Simulation summary

cleavage of hydrogen from surface-bound CH2OH, with HCHO and H both staying adsorbed, on NbSi2(10-12) terminated by silicon / rev-vdW-DF2 / length of the breaking O-H bond in the transition state 1.44 Å / imaginary frequency of the transition state (magnitude, rigid slab) 1252 cm-1 / q_Bader(ads) at the TS -1.14 e / ZPVE correction to the forward barrier height -0.20 eV
a-In2O3, In atom (bonded to 6 O; 2.72 Å from the defect) (the lower in coupling of 2 such) at interstitial H (charge +1; as a hydroxyl; nearest metals In at 2.7 Å, In at 2.7 Å, In at 2.7 Å, In at 2.8 Å and In at 2.9 Å) / LAK on r2SCAN geometries (remark: such values missed their lab check, which had only other elements; a learned potential made the glass; the sign means little, as η is near 1) / C_Q(¹¹⁵In) -165 MHz
Ge•(Si₂Ge) dangling bond near the relaxed Si0.25Ge0.75(001)/SiO2 boundary, 0.9 Å into the Si0.25Ge0.75 from interface 1, total charge +1, reaction: Ge-H + H in a bond of the channel → bare Ge + H2 / HISS (remark: one path at one site in one model; the same calculation in HSE06 missed its lab check) / forward energy barrier 1.39 eV / Ea,rev 0.63 eV / energy change of the reaction (products minus reactants) 0.76 eV
clean GaAs(110), reaction In (adatom) + Ga (top layer) → In (top layer) + Ga (adatom) (incorporation of an adatom), 1.35 nm² cell / HSE06-D3(BJ)//r2SCAN+rVV10 (remark: not checked against measurements) / incorporation energy (negative if favorable) 0.39 eV
gas-phase reaction SiMe4 + H2S → SiMe3(SH) + CH4 / transition-state theory on ωB97M-V//PBE0-D3(BJ) (remark: not checked against measurements; the barrier from the reactants' complex may be much higher) / log10 of the pseudo-first-order rate constant in s⁻¹ at 100 Pa of co-reactant and 200 °C -21.1 / log10 of the pseudo-first-order rate constant in s⁻¹ at 100 Pa of co-reactant and 300 °C -16.9 / log10 of the pseudo-first-order rate constant in s⁻¹ at 100 Pa of co-reactant and 400 °C -13.9
gas-phase reaction GaH2(OtBu) → GaH(OtBu) + H / CCSD(T)//PBE0-D3(BJ) (remark: not checked against measurements) / bond dissociation enthalpy at 298 K 335.3 kJ mol⁻¹
H on O's site in a stack of orthorhombic Hf0.5Zr0.5O2 between W(001) electrodes, 1.9 Å from the electrode's outer plane at interface 1, at a site bonded to 2 Hf + 1 W, 7.5×10¹³ per cm² / DFT (r2SCAN) (remark: one site in one model; the oxide holds a little charge at the Fermi level; only its sign was checked against measurements) / electron Schottky barrier shift (positive if the effective work function rises) 0.03 eV
amorphous InGaZnO4 (cooled at 3 K/ps), O atom (bonded to 1 In, 1 Ga and 2 Zn at 1.83 to 2.63 Å), defect-free, quenched sample 8 / r2SCAN with semicore states (remark: such values missed their lab check; a learned potential made the glass) / oxygen-17 quadrupolar coupling C_Q -4.31 MHz
4H-SiC, defect pair of boron at the silicon position and an interstitial oxygen atom (B_Si–O_i), 4H polytype, charge 0, spin 1/2, on the hexagonal site of Si, about C1 symmetry, nucleus: C with 1 O at 1.44 Å and 3 Si at 1.86 to 1.88 Å, 3.62 Å from the atom with the most spin / r2SCAN on HSE06 geometries / site spin magnetisation (Voronoi-cell integration) 0.025 electrons
Y substituting for Hf paired with an O vacancy at the 180° domain wall on (010) in polar orthorhombic (Pca2₁) Hf0.5Zr0.5O2, wall retaining the tetragonal pattern and polar-layer alignment, layer-by-layer cation order along [001], q = +1, defect at reduced coordinates (0, 0, 0) and (-0.25, -0.25, 0.25) of the nonpolar parent structure, 3-fold oxygen site, 53 Å² of wall per defect / r2SCAN on r2SCAN+rVV10 geometries (remark: not checked against measurements; uncorrected for its images' field, which can attract the wall) / defect energy offset between the two domains, magnitude 0.075 eV
Ru2Si (Pnma), Si on Ru's site paired with one Ru vacancy / r2SCAN + transition-state theory with r2SCAN vibrations (remark: this method missed its lab check on diffusion in compounds; a lower path may exist) / log10 Dd ∥ c (defect diffusivity in cm²/s, T = 300 °C) -15.2
aqueous [Ru(C3H4N2)(H2O)5]²⁺, octahedral, singlet, ligand bound by 1 ring N, protonated at ring N; ligand, in any protonation state: pyrazole / ωB97M-V/SMD//B3LYP-D4 with no outer waters / IAO charge on Ru 0.91 e / intrinsic atomic orbital charge on the pyrazole ligand 0.23 e / average IAO charge per water ligand 0.17 e / charge of the most positive hydrogen atom in the intrinsic atomic orbital basis 0.437 e